| crystal | space group | case | theory | result |
|---|---|---|---|---|
| Cu3OS5Zn3 | P3m1 | under an applied pressure of 1 GPa | DFT-LDA | density of states within about 0.4 eV of the Fermi level 0.231 states/eV per atom |
| B2SiV5 T2 phase | - | under uniaxial strain of -2% in the [110] direction | DFT (PBE) | density of states within about 0.4 eV of the Fermi level 0.448 states/eV per atom; energy relative to the unstrained cell 5.779 meV/atom; uniaxial stress, positive in tension -8.332 GPa |